Simulation summary

With HISS+SOC, we obtain for a (100)-oriented surface of copper indium ditelluride (#31) (6.6 Å thick film) (remark: doubtful: it includes the strain energy of another functional's geometry) a surface energy σ of 0.31 J m-2.
With HSE06 hybrid DFT, we obtain for a neutral Nb-on-Ge antisite in ZrNbCGe (P-3m1) (32-atom cell, from the pure elements) (remark: doubtful: it includes the strain energy of another functional's geometry) a formation energy E_f of 2.89 eV.